Simulation summary

According to rev-vdW-DF2, PtO(CH2CHCH2)_ads on platinum (111) has a shortest Pt(adsorbate)–Pt(surface) bond length of 2.58 angstrom, a minimum bond length from adsorbed-species carbon to surface platinum of 2.10 angstrom, a minimum bond length from adsorbed-species oxygen to surface platinum of 2.06 angstrom, a longest Pt-C bond length in the adsorbate of 2.15 angstrom, a maximum C–C bond distance in the adsorbate of 1.49 angstrom and a Pt-O bond length of the adsorbed species of 2.17 angstrom.